Simulation summary

Task: estimate the MPB, on r²SCAN with the gap of HSE06 result for monoclinic Li3Ba2NbN4 [Cc].
Answer: minimum waveguide pitch (two guides, λ = 450 nm) 507 nm

Q: What does MPB, on r²SCAN with the gap of HSE06 give for tetragonal MgC2 [P4_2/mnm]?
A: The minimum waveguide pitch (two guides, λ = 450 nm) is 698 nm.